- A15 Nb3Ir, W at the Ir position (WIr), 1 of 8 replaced: optB88-vdW (remark: doubtful: it includes the strain energy of another functional's geometry) energy of substitution 1.6 eV
- Fe3Co3PdNi9 (Pm), Pt substituting for Co (next to 1 Co, 2 Fe, 7 Ni and 2 Pd), 1 in 6: DFT (PBEsol) energy of substitution -0.3 eV
- BaSr2AlO4F (I4/mcm, no. 140), In at the Sr position (InSr), 1 of 8 replaced: r2SCAN+D3(BJ)-ATM energy of substitution 5.3 eV
- AgZn3InS5 (P1, no. 1), Cd at the Zn position (CdZn) (site 1 of 6), 1 of 12 replaced: r2SCAN+D4 energy of substitution 0.4 eV